Simulation summary

## AcLaTl2Te3Se (C2/m), +1% biaxial strain in the (001) plane
PET-OMat-S (machine-learned potential) results
E_strain: 1.124 meV atom⁻¹
average in-plane stress (tensile positive): 0.453 GPa

## copper(I) oxide (Imma), (010) in-plane biaxial strain of +0.5%
PET-MAD-S 1.6 (machine-learned potential) results
remark: doubtful: it relaxed to a cell whose proportions differ from the given one's by over 8%
E_strain: -0.029 meV atom⁻¹
average in-plane stress (tensile positive): -0.038 GPa

## half-Heusler NiMnSb (F-43m), (001) in-plane biaxial strain of +2.25%
PET-OMat-S (machine-learned potential) results
E_strain: 8.609 meV atom⁻¹
average in-plane stress (tensile positive): 3.564 GPa

## TiSi2O6 (C2), shear strain of +5.4% between the [001] and [010] directions
MACE-MPA-0 (machine-learned potential) results
E_strain: 3.748 meV atom⁻¹
shear stress τ: 1.467 GPa

## MgZn5O6 (C222), +0.8% biaxial strain in the (010) plane
PET-OMAD-S (machine-learned potential) results
E_strain: 0.459 meV atom⁻¹
average in-plane stress (tensile positive): 0.785 GPa

## kawazulite (Bi2Te2Se), under uniaxial strain of +1.5% in the [1-100] direction, other dimensions fixed
r2SCAN+D3(BJ) results
E_strain: 1.718 meV atom⁻¹
axial stress under uniaxial loading (tensile positive): 1.101 GPa

## NbSe2Cl2, two-dimensional (2D) nanosheet, uniaxially strained in-plane by +1%, normal to a shortest lattice vector
PET-MAD-S 1.6 (machine-learned potential) results
E_strain: 0.630 meV atom⁻¹
uniaxial membrane stress (negative in compression): 0.539 N/m

## Gd2CN2O2 (P-3m1), (0001) in-plane biaxial strain of +0.75%
PET-OMat-S (machine-learned potential) results
E_strain: 0.905 meV atom⁻¹
average in-plane stress (tensile positive): 1.290 GPa

## Ba2LaSbO6 (R-3), -1.5% biaxial strain in the (0001) plane
DFT-PBEsol results
E_strain: 4.757 meV atom⁻¹
average in-plane stress (tensile positive): -3.025 GPa

## Ca3Au2Zn2Sb4 (P-3m1), (0001) in-plane biaxial strain of -1.2%
PET-MAD-S 1.6 (machine-learned potential) results
E_strain: 3.266 meV atom⁻¹
average in-plane stress (tensile positive): -1.702 GPa

## Cu2SnTe3 (Imm2), +1.5% equibiaxial strain in (010), other strain components zero
SevenNet-l3i5 (machine-learned potential) results
E_strain: 4.070 meV atom⁻¹
average in-plane stress (tensile positive): 1.435 GPa

## InGa4P4Sb (Imm2), +2% equibiaxial strain in (001), other strain components zero
PET-MAD-S 1.6+D3(BJ) (machine-learned potential) results
E_strain: 8.412 meV atom⁻¹
average in-plane stress (tensile positive): 2.887 GPa

## LaY3Ge2Mo2O16 (C2), (010) in-plane biaxial strain of +3%
MACE-MPA-0 (machine-learned potential) results
E_strain: 17.57 meV atom⁻¹
average in-plane stress (tensile positive): 6.903 GPa

## Ba3Sr5Ti8O24 (P4/mmm), +3% equibiaxial strain in (110), other strain components zero
DFT-r2SCAN results
E_strain: 24.20 meV atom⁻¹
average in-plane stress (tensile positive): 9.981 GPa

## Hf2TiSiO8 (Cmm2), -2% biaxial strain in the (001) plane
SevenNet-0 (machine-learned potential) results
E_strain: 9.669 meV atom⁻¹
average in-plane stress (tensile positive): -7.216 GPa

## HfPtGe (Pnma), +1.5% equibiaxial strain in (010), other strain components zero
DFT-PBEsol results
E_strain: 9.835 meV atom⁻¹
average in-plane stress (tensile positive): 6.113 GPa

## Zr2OsCo (R-3m), +3% biaxial strain in the (110) plane, other dimensions held
SevenNet-0 (machine-learned potential) results
remark: not the ground state
E_strain: 34.20 meV atom⁻¹
average in-plane stress (tensile positive): 10.02 GPa

## C13H12N2O2 (P-1), +2.4% biaxial strain in the (001) plane, other dimensions held
rVV10 results
E_strain: 0.726 meV atom⁻¹
average in-plane stress (tensile positive): 0.481 GPa

## HfZrTiSe6 (P312), (0001) in-plane biaxial strain of +0.5%
r2SCAN+D3(BJ) results
E_strain: 0.468 meV atom⁻¹
average in-plane stress (tensile positive): 0.715 GPa

## BiMoN3 (Ama2), [100] axis strained uniaxially by +2%
SevenNet-l3i5 (machine-learned potential) results
E_strain: 2.741 meV atom⁻¹
axial stress under uniaxial loading (tensile positive): 2.731 GPa

## Cu2FeAlO4 (P-3m1), (10-10) in-plane biaxial strain of +2%
PET-OMat-S (machine-learned potential) results
E_strain: 9.842 meV atom⁻¹
average in-plane stress (tensile positive): 7.327 GPa

## La2CdPtO6 (R-3), [1-100] axis strained uniaxially by +1.2%
PET-OMAD-S+D3(BJ) (machine-learned potential) results
E_strain: 0.256 meV atom⁻¹
axial stress under uniaxial loading (tensile positive): 0.865 GPa

## RhPt3 (Pm-3m), (001) in-plane biaxial strain of +2.4%
PET-OMat-S (machine-learned potential) results
E_strain: 10.46 meV atom⁻¹
average in-plane stress (tensile positive): 4.351 GPa

## CdHgS2 (R3m), +1.5% equibiaxial strain in (10-10), other strain components zero
DFT-PBEsol results
E_strain: 4.609 meV atom⁻¹
average in-plane stress (tensile positive): 1.906 GPa

## HFeOSe (Pm), -3% biaxial strain in the (010) plane
PET-OMat-S (machine-learned potential) results
remark: doubtful: it relaxed to a cell whose proportions differ from the given one's by over 8%
E_strain: 4.198 meV atom⁻¹
average in-plane stress (tensile positive): -1.546 GPa

## strontium aluminate (P21), (100) in-plane biaxial strain of -0.5%
MACE-MPA-0+D3(BJ) (machine-learned potential) results
E_strain: 0.259 meV atom⁻¹
average in-plane stress (tensile positive): -0.600 GPa

## cinnabar-type cadmium telluride, shear strain of +4.5% between the [11-20] and [1-100] directions
SevenNet-0+D3(BJ) (machine-learned potential) results
E_strain: 2.352 meV atom⁻¹
shear stress τ: 0.527 GPa

## Ge5C7 (Cm), -3.6% equibiaxial strain in (001), other strain components zero
DFT (LDA) results
remark: doubtful
E_strain: 43.61 meV atom⁻¹

## D019 Fe3Ge (P63/mmc), [0001] axis strained uniaxially by -1.2%
PET-OMat-S (machine-learned potential) results
E_strain: 1.178 meV atom⁻¹
axial stress under uniaxial loading (tensile positive): -2.670 GPa

## NaCu2VS4 (P-42m), [110] axis strained uniaxially by +2.4%
SevenNet-l3i5 (machine-learned potential) results
E_strain: 1.587 meV atom⁻¹
axial stress under uniaxial loading (tensile positive): 0.864 GPa

## Sr3AsClBr2 (P4/mmm), (001) in-plane biaxial strain of +1%
MACE-MPA-0 (machine-learned potential) results
E_strain: 1.762 meV atom⁻¹
average in-plane stress (tensile positive): 0.789 GPa

## thallium(I) nitrite (P3121), (0001) in-plane biaxial strain of +2.4%
DFT-r2SCAN results
E_strain: 1.656 meV atom⁻¹
average in-plane stress (tensile positive): 0.971 GPa